Calculated properties

compound; symmetry; system; method; remark; result
acid dissociation [Sc(C2H7O7P2)(H2O)6]²⁺ ⇌ [Sc(C2H6O7P2)(H2O)5]⁺ + H2O + H⁺ in water; -; ligand, in any protonation state: 1-hydroxyethane-1,1-diphosphonate; ωB97M-V/C-PCM//B3LYP-D4 with no outer waters and a literature proton hydration energy; the same calculation in ωB97M-V/SMD missed its lab check; −log K_a at 25 °C -6.0
amorphous Ga-Zn-O with Ga:Zn = 1:5; -; "O atom (bonded to 4 Zn; 2.92 Å from the defect) at an O vacancy (charge +2; the missing O was bonded to 1 Ga and 2 Zn; nearest metals Zn at 2.2 Å, Zn at 2.3 Å, Ga at 2.7 Å, Ga at 3.1 Å and Zn at 3.3 Å)"; r2SCAN; "not checked against measurements; a learned potential made the glass; includes a lasting rearrangement of the glass; without the cell's charged background, about 0.2 eV higher per unit of positive charge; with the core hole its sign may differ"; "initial-state O 1s core-level binding energy shift relative to the O average in the defect-free film 0.04 eV; initial-state chemical shift of the O 1s XPS binding energy from the same atom's defect-free value 0.15 eV"
cubic intermetallic IrAl; Pm-3m, no. 221; vacancy-mediated migration of zinc, on Al's site, paired with a vacancy of Al; PBEsol on r2SCAN geometries; "the same calculation in r2SCAN missed its lab check; an upper bound"; activation energy for diffusion with a frozen-in vacancy concentration 2.49 eV
H substituting for one Co atom at a depth of 3.0 Å in Co/Si-terminated CoSi(100); -; H sits at the side of the vacancy, whose formation is included; r2SCAN+rVV10 on rescaled rev-vdW-DF2 geometries; "the same calculation in rev-vdW-DF2 missed its lab check on pure metals; the slab may have a lower magnetic state"; segregation energy relative to the equivalent site 4.3 Å below the surface (negative if this site is favored) -0.16 eV
the reaction SiH2I2* → SiHI2* + H* on Si/Ti-terminated Ti5Si3(0001); -; -; r2SCAN+rVV10//rev-vdW-DF2; "not checked against measurements; run without spin, with rev-vdW-DF2's change with spin added; the program warned about an electronic state; an adsorbate has partly split"; reaction energy at infinite separation of the adsorbed species -1.42 eV
O vacancy with 2 N in place of 2 O beside it near the interface of orthorhombic Hf0.5Zr0.5O2(100) on amorphous Al2O3; -; 0.0 Å into the amorphous Al2O3 from interface 1; HSE06; "one site in one model; involves a charge at which two N have bonded as N2 or its anion; includes a wider rearrangement of the stack; this method missed its lab check"; trap energy above the o-Hf0.5Zr0.5O2 valence band maximum, +4/+2 transition 2.34 eV
a free-standing (-111) film of 6 cation layers cut from monoclinic (P21/c) HfO2; -; with 2 H2O taken up on each face, doped with 1 Ti for Hf per 44 Å² cell, dopants in the outermost cation layer; PBEsol on r2SCAN+rVV10 geometries; the same calculation in r2SCAN+rVV10 missed its lab check; dopant segregation energy from the center of the film (negative when segregation is favored) -0.133 eV per Ti
stibnite Sb2S3; Pnma; Zr on Sb's site, on the 4c site with 5 S neighbours at a mean 2.70 Å, with the pure elements as reservoirs; rev-vdW-DF2 with HSE06 band edges; "a lower state may be missing; not checked against measurements"; "formation energy with the Fermi level at midgap -3.36 eV; equilibrium charge state for a mid-gap Fermi level 1 e"
amorphous In-Zn-O with In:Zn = 1:2; -; "O atom (bonded to 1 In and 3 Zn; to 1 In and 4 Zn without the defect; 3.58 Å from the defect) at an O vacancy (charge +2; the missing O was bonded to 4 Zn; nearest metals Zn at 2.0 Å, Zn at 2.4 Å, Zn at 2.8 Å, Zn at 2.8 Å and Zn at 3.1 Å)"; LAK on r2SCAN geometries; "such values missed their lab check; a learned potential made the glass; includes a lasting rearrangement of the glass"; ¹⁷O quadrupole coupling C_Q (eQV_zz/h) 2.99 MHz
amorphous InGaZnO4 network; -; reaction Zn-O + CH3OH → Zn-OCH3 + H-O of one molecule with one Zn-O bond, at one 1.99 Å bond picked as typical, with the attacked Zn bonded to 5 O, and the leaving O to 3 Zn and 1 Ga at angles of 101°, 105° and 132° to the bond; r2SCAN+rVV10; "a learned potential made the glass; other bonds change too"; "zero-point energy correction to the pre-reaction complex energy (relative to the free gas and the empty glass) 0.11 eV; ZPE correction to ΔE_rxn (relative to the separated gas molecule and glass) 0.08 eV"
Ru(0001) with 0.25 ML of O in hcp hollows, (2×2); -; "band of the C-H stretch of CH3 bonded to N (the 3rd highest in wavenumber of 4 such; one mode per cell) at the reacting site after the step Hf(NMe2)4 → Hf(NMe2)3* + NMe2*, 1.0 nm² cell"; rev-vdW-DF2; "not checked against measurements; the product may have lower forms"; IR intensity per cell with the field normal to the surface 3.8 km/mol
SiH2I2 + SiHCl3 → SiHI2SiCl3 + H2 (silylation, gas phase); -; -; transition-state theory with Eckart tunneling on PBE0-D3(BJ)//ωB97X-D3(BJ); not checked against measurements; "decadic logarithm of the reaction rate constant in cm³ per molecule per second at 100 °C in the high-pressure limit -48.0; decadic logarithm of the reaction rate constant in cm³ per molecule per second at 200 °C in the high-pressure limit -41.1; decadic logarithm of the reaction rate constant in cm³ per molecule per second at 300 °C in the high-pressure limit -36.5; decadic logarithm of the reaction rate constant in cm³ per molecule per second at 400 °C in the high-pressure limit -33.2"
amorphous SiO2 with 4.1 OH/nm²; -; "band of the bend of OH bonded to Si (mixed with the motion of the slab's own bonds; one mode per cell) at the reacting site after the step O-H* + (O)2HfCl2* → (O)3HfCl* + HCl (earlier: HfCl4 binds at O-H and loses Cl as HCl, then the grafted group loses Cl as HCl to another O-H), 1.5 nm² cell"; rev-vdW-DF2; "not checked against measurements; one small patch, and a learned potential made the glass; the product may have lower forms; less sure, as it couples to atoms that were held"; IR intensity per cell with the field normal to the surface 40 km/mol
freestanding (-111)-oriented monoclinic Hf0.5Zr0.5O2 (P21/c) thin film with a thickness of 6 cation layers; -; Hf and Zr in alternate planes, bare, doped with 1 Zn for Hf and 1 O vacancy per 44 Å² cell, dopants in the middle layers; r2SCAN+rVV10; "not checked against measurements; the k-mesh can miss a band edge"; "IP (surface with the higher vacuum level) 6.88 eV; ionisation energy I measured to the lower of the slab's two vacuum levels 6.38 eV; electron affinity of the surface with the higher vacuum level 3.13 eV; EA (lower-vacuum-level face) 2.64 eV; calculated VBM–CBM gap (counting any surface states) 3.74 eV"
O vacancy near the interface of ZrO2/SiO2 on the Si(001) substrate; -; 1.8 Å into the amorphous ZrO2 from interface 3, the second interface of SiO2 with ZrO2, at a site bonded to 3 Zr, Fermi level at the VBM of Si, against O2 molecules; r2SCAN; "one site in one model; not checked against measurements"; "ΔE_f, charge state +1 5.69 eV; ΔE_f, charge state 0 6.71 eV"
the gas-phase dissociative ionization e⁻ + YCl2(NHtBu) → YCl(NHtBu)⁺ (rearranged) + Cl + 2 e⁻; -; -; r2SCAN-D4//ωB97X-D3(BJ); not checked against measurements; reaction threshold energy from thermochemistry at 0 K 10.88 eV